Within PBEsol ΔSCF on r2SCAN+rVV10 geometries, a surface Hf atom (bonded to 7 O; 1.6 Å below the adsorbate-free surface's top heavy atom) beside intact adsorbed acetone on hydroxylated monoclinic HfO₂(-111) surface (2.3 terminal OH/nm², 2.3 bridging OH/nm²) (surface coverage 0.76 nm⁻²) (remark: its lab check passed, but had no case like this; its calibration, in a metal, may not carry over; a bond of the surface opens; less sure for a transition metal in a compound) is found to have a Hf 4f7/2 binding energy (referenced to the vacuum level of the adsorbate-free surface, calibrated to one measured line) of 21.24 eV.